We ran DFT (r2SCAN) on NdCo2In (Pmma) and found that its D_calc is 8.09 g/cm3, its formation energy ΔE_cp relative to the most competing phases is 69 meV per atom and its density of states at the Fermi level is 0.58 per eV per atom.
We ran DFT (r2SCAN) on InAl3N4 (Pc) and found that its D_calc is 4.53 g/cm3, its formation energy ΔE_cp relative to the most competing phases is 40 meV per atom and its cohesive energy is 5.25 eV/atom.
We ran DFT (r2SCAN) on Y2Cu5Bi (Pmm2) (no spin) and found that its D_calc is 7.82 g/cm3, its cohesive energy is 4.07 eV/atom and its density of states at the Fermi level is 0.484 per eV per atom.
We ran DFT (r2SCAN) on Ag2ScRuO5 (Pnma) and found that its D_calc is 6.38 g/cm3, its formation energy ΔE_cp relative to the most competing phases is 200 meV per atom and its cohesive energy is 4.72 eV/atom.